tetragonal rutile O2Sn was studied in hybrid DFT (HSE06), where its net magnetization equals 0.00 μB/atom.
F6Fr2NaY (Fm-3m, #225) was studied in hybrid DFT (HSE06), where its mean atomic volume equals 19.6 Å³/atom.
Within DFT (r2SCAN), H2Sc2Si (P-3m1, #164) is found to have a mean atomic volume of 13.1 Å³/atom.
BiSb2 (P-3m1, #164) was studied in r2SCAN+rVV10, where its E_f equals 0.00 eV per atom.
KIO3 (Pnma) was studied in DFT (r2SCAN), where its mass per unit volume equals 3.78 g/cm^3 and its atomization energy per atom equals 3.09 eV per atom. When KIO3 (monoclinic) is measured, the density is 3.89 g/cm³ (298 K).
Within DFT (r2SCAN), Ag2Mg (I4/mmm, #139) is found to have an E_f of -0.14 eV per atom.
Within PBEsol, from the optical spectrum, LiMgPt2Sb2 (P-4m2, #115) (wavelength: 633, thickness: 10) is found to have a conduction-electron plasma energy of 6.38 eV.
ClNNa2Zn (P4/mmm, #123) was studied in r2SCAN+rVV10 with independent particles and HSE06's gap, at long wavelengths, where its independent-particle birefringence Δn in the long-wavelength limit equals 0.314 and its zero-frequency IPA refractive index n(0) equals 1.91.
CsLiSe3Ti (Cmc2_1, #36) was studied in r2SCAN, of the electrons alone, where its birefringence equals 0.824 and its index of refraction (n) equals 2.598.
KNb3S6 (P2_1/m, #11) (wavelength: 555, thickness: 200) was studied in DFT (PBEsol), where its smallest principal value of ħω_p equals 0.05 eV, its intermediate principal plasma energy normalized to the largest equals 0.90, its reflectance (555 nm) equals 25 %, its −Re(ε)/Im(ε) at a wavelength of 555 nm equals 0.00, its lightness in CIE L*a*b* colour space equals 57 and its a* equals -2.
CrSiTe3 (P-31m) was studied in r2SCAN+rVV10, where its mass per unit volume equals 5.43 g/cm^3 and its atomization energy per atom equals 3.54 eV per atom. Experiment gives CrSiTe3 (hexagonal, R-3) a density of 5.621 g/cm³ (calculated from X-ray cell).
Within r2SCAN with independent particles and HSE06's gap, Al2SrTe4 (I422, #97) is found to have a high-frequency dielectric constant ε_∞ in the independent-particle approximation of 6.56, a difference in optical absorption threshold between polarizations of 0.00 eV, a photovoltaic efficiency limit for an absorber thickness of 500 nm of 3.1 % and an absorption coefficient at 589 nm of 0.00 per μm.
Within hybrid DFT (HSE06), Cl4CsIn (Pnma, #62) is found to have a calculated VBM–CBM gap of 5.24 eV.
Within r2SCAN+rVV10, LiUO2(BO3) (P1) is found to have a net magnetization of 0.00 μB/atom.
CaO4Sb2 (C2/m, #12) was studied in r2SCAN+rVV10, where its mass per unit volume equals 5.04 g/cm^3, its decomposition energy (negative if stable) equals 16 meV per atom and its atomization energy per atom equals 4.81 eV per atom.
NbS6Zr (Pm, #6) (wavelength: 633, thickness: 10) was studied in DFT (r2SCAN), where its CIE b* equals -5, its C* (CIE L*C*h) equals 5, its solar absorptance of a flat surface equals 74 %, its luminous transmittance in daylight (10 nm film) equals 74 %, its spectral width of the hyperbolic region equals 0.67 eV and its difference in %R between polarizations (λ = 633 nm) equals 3 points.
AlBr2SbZn (C222_1, #20) was studied in HSE06+D3, where its calculated minimum direct band gap equals 2.05 eV and its mass per unit volume equals 4.31 g/cm^3.
Within DFT (r2SCAN), Ga2Na (P4/nmm, #129) is found to have a net magnetization of 0.00 μB/atom.
Within r2SCAN+rVV10, AgCl5Ga (I-4, #82) is found to have a mean atomic volume of 23.6 Å³/atom.
PtTiO4 (Cmmm) was studied in DFT (r2SCAN), where its mass per unit volume equals 7.96 g/cm^3, its decomposition energy (negative if stable) equals 14 meV per atom and its atomization energy per atom equals 5.58 eV per atom.
Within r2SCAN with spin-orbit coupling, F6LaNaPb (P3, #143) is found to have a CBM spin splitting (r2SCAN) of 202 meV, a r2SCAN spin splitting at the valence band maximum of 0.000 meV, a valence-band-edge Rashba constant calculated with r²SCAN of 0.00 eV Å and a valley splitting Δ_v of the valence band edge at the r²SCAN level of 0.000 meV.
Within DFT (r2SCAN), NTiZr (Cmmm, #65) is found to have a mean atomic volume of 14.2 Å³/atom.
AcNiSn2 (Cmcm, #63) was studied in linear response in PBEsol, where its λ_ep equals 0.35.
GeSi2Sn (I-42d, #122) was studied in DFT (r2SCAN), where its mass per unit volume equals 4.26 g/cm^3 and its decomposition energy (negative if stable) equals 100 meV per atom.
NbNS (Pmmn) was studied in DFT (r2SCAN), where its net magnetization equals 0.00 μB/atom.
Within r2SCAN+rVV10, AgBiCdF6 (P-6, #174) is found to have an E_f of -2.30 eV per atom.
Within DFT (r2SCAN), Al4S7Sr (P6_3, #173) is found to have a calculated minimum direct band gap of 3.09 eV.
LiNbO3-type NiO3Ti was studied in r2SCAN+U, where its mass per unit volume equals 5.08 g/cm^3 and its decomposition energy (negative if stable) equals 10 meV per atom. Experiment gives NiO3Ti (hexagonal, R-3) a density of 5 g/cm³ (298 K).
BaKNbO4 (P4/nmm, #129) was studied in DD-r2SCANH with spin-orbit coupling, where its difference between the lowest direct and fundamental band gaps (E_dir − E_g) in DD-r2SCANH equals 0.15 eV.
IrLiMg2 (Fm-3m, #225) was studied in DFT (r2SCAN), where its mass per unit volume equals 6.54 g/cm^3, its decomposition energy (negative if stable) equals -53 meV per atom, its atomization energy per atom equals 3.38 eV per atom and its density of states at the Fermi energy equals 0.31 per eV per atom.
Within DFT (PBE), LiMgCd2 (I4/mmm) is found to have a mass per unit volume of 5.24 g/cm^3, a decomposition energy (negative if stable) of -9 meV per atom, an atomization energy per atom of 1.34 eV per atom and a density of states at the Fermi energy of 0.32 per eV per atom.
Ho2MgTiO6 (P21) was studied in DFT (r2SCAN) (remark: 4f moments left out), where its net magnetization equals 0.00 μB/atom.